Computed values

Compound  System  Method  Result
diamond cubic Si  N$_{\mathrm{i}}$–Sb$_{\mathrm{Si}}$, charge 0, Cs symmetry, local vibrational mode: the 2nd highest of 3  RPBE at r2SCAN's lattice  harmonic mode frequency ω (64-site supercell, Brillouin zone sampled at one point) 656 cm-1
low quartz (SiO$_2$)  H$_{\mathrm{i}}$–C$_{\mathrm{Si}}$, charge -1, C1 symmetry, local vibrational mode: the 2nd highest of 6, a bend or wag of H across its bond to C  HSE06 at r2SCAN's lattice  vibrational frequency in the harmonic approximation 1518 cm-1